Computed values

Cu2MgIn2Se5 (Cm); optB86b-vdW (remark: doubtful: it includes the strain energy of another functional's geometry); formation energy per atom -0.55 eV/atom
Cu5In (P-62m); PBEsol; formation energy per atom 0.02 eV/atom
B3AlN2As2 (Cm); PBEsol; formation energy per atom -0.24 eV/atom
CaZnTeO5 (C2/c); SevenNet-0 (machine-learned potential); formation energy per atom -1.75 eV/atom
Sc2TeSe (P-6m2); HSE06 (remark: doubtful: it includes the strain energy of another functional's geometry); formation energy per atom -1.52 eV/atom
WIr2 (Cmcm); r²SCAN; formation energy per atom -0.30 eV/atom
Rb2CsKAg4Te4 (C2/m); r²SCAN; formation energy per atom -0.77 eV/atom
Na3SbSe4 (I-42m); HSE06; formation energy per atom -0.79 eV/atom
AgGeSeF (P4/nmm); HSE06 (remark: doubtful: it includes the strain energy of another functional's geometry); formation energy per atom -0.70 eV/atom
TaRe3S4Se4 (P3m1); HSE06+D3(BJ) (remark: doubtful); formation energy per atom -0.48 eV/atom
ZnP2 (P-3m1); rVV10; formation energy per atom 0.13 eV/atom [observed: ZnP2 (tetragonal, P41212): formation enthalpy = -101.7 kJ/mol (298 K)]
Y4Hf3ZrBi4 (C2/m); PBEsol; formation energy per atom -0.57 eV/atom
Mo2RhPt (Pmmm); LDA (remark: doubtful: it includes the strain energy of another functional's geometry); formation energy per atom -0.26 eV/atom
AlGa3N3As (Cm); LDA (remark: doubtful: it includes the strain energy of another functional's geometry); formation energy per atom -0.55 eV/atom
Ca3Ag2Al (Cmmm); HSE06; formation energy per atom -0.23 eV/atom
MgB2SiO6 (R-3); TM; formation energy per atom -2.66 eV/atom
TiZn5Sb (P4/mmm); PET-OMat-S (machine-learned potential); formation energy per atom -0.06 eV/atom
YVOSe2 (C2/m); HSE06; formation energy per atom -2.22 eV/atom
ordered Ge0.25Si0.75O2 (Pmmm); r²SCAN; formation energy per atom -2.63 eV/atom
SrZnAs (C2/m); PBEsol; formation energy per atom -0.76 eV/atom
Mg2SiGeSb4 (I-4); AM05; formation energy per atom -0.02 eV/atom
HfSnO4 (Pmn21); r²SCAN; formation energy per atom -2.61 eV/atom
Ti2PtPd (Cmmm); optB88-vdW; formation energy per atom -0.74 eV/atom
MgRuPdIn (F-43m); WC; formation energy per atom -0.29 eV/atom
La2ScZn (P4mm); PBEsol; formation energy per atom -0.13 eV/atom
Cu2SiSe3 (Imm2); PET-OMAD-S (machine-learned potential); formation energy per atom -0.28 eV/atom
MgCd2F6 (P-31m); rMS-RPBEl; formation energy per atom -2.39 eV/atom
TaNbAl (I4mm); PET-OMat-S (machine-learned potential); formation energy per atom -0.16 eV/atom
VAl (Cmcm); RPA@r²SCAN; formation energy per atom -0.17 eV/atom
HfScCoNi (Amm2); HSE06; formation energy per atom -0.25 eV/atom
ZnCd2S2Se (P1); PET-OMAD-S (machine-learned potential); formation energy per atom -0.54 eV/atom
InGa2B2As5 (R3m); r²SCAN; formation energy per atom -0.03 eV/atom